DFT results

| Formula | Space group | Method | Result |
|---|---|---|---|
| Ni₁₄RhAu | Amm2 | r2SCAN | quadrupole asymmetry parameter for rhodium 0.86; zz component of the Au electric-field-gradient tensor in its principal axis system -8.81 ×10²¹ V/m²; quadrupole asymmetry parameter for gold 0.43; size of the Au NMR quadrupolar coupling CQ 116 MHz; maximum gold nuclear quadrupole resonance (NQR) frequency 60.0 MHz |
| KZnNpS3 | Cmcm | r2SCAN+rVV10 shifted to the HSE06 gap | α_dir(589 nm) 6.6 per μm |
| ScZrFeIr | F-43m | r2SCAN | Curie-Weiss temperature θCW 116 K |
| Cc BiScO3(010) on P-4m2 InGaAs2(112) [zincblende (110)] | - | r2SCAN+rVV10 | W_sep 0.81 J/m2; interface dipole (ID) -0.83 eV |